{"compound": "In2SbP", "space_group": "Cm", "method": "GGA-PBEsol", "polycrystalline P-wave velocity [km s⁻¹]": 3.960, "transverse elastic wave velocity in the polycrystal [km s⁻¹]": 2.123, "Debye temperature from elastic constants [K]": 227.9}